{"formula": "Ti4C2AsP", "sg": "P-6m2", "xc": "HSE06", "calculated band gap [eV]": 0.00}
{"formula": "TaTlSrBaO₆", "sg": "F4̄3m", "xc": "LDA", "calculated band gap [eV]": 2.65}
{"formula": "Ga₄LaSr", "sg": "I4̄m2", "case": "using the SrLaSi₄ cell parameters", "xc": "HISS", "calculated band gap [eV]": 0.00}
{"formula": "Na2SiSeO6", "sg": "R3", "xc": "PBEsol", "calculated band gap [eV]": 2.86}